With r2SCAN+rVV10, we obtain for MoSSe bilayer (SMoSe/SeMoS from the bottom) with AbA AbA registry (under a vertical pressure of 4 GPa, sites lettered from the bottom, anions in capitals) (remark: not checked against measurements) an energy (enthalpy) relative to AbA BcB stacking of 186.69 meV per unit cell and an interlayer spacing between the facing atomic planes of 3.481 Å.